Simulation summary

Q: What does PBEsol give for Ba2SrTi3O9 [Cmmm, no. 65] (at 20 GPa)?
A: The me* is 0.51 m₀.

Task: estimate the PBEsol result for Hf2Zr3O10 [C2/m] (+3% shear strain between [001] and [010]) (remark: doubtful).
Answer: hole eff. mass (directional harmonic avg.) 0.705 m₀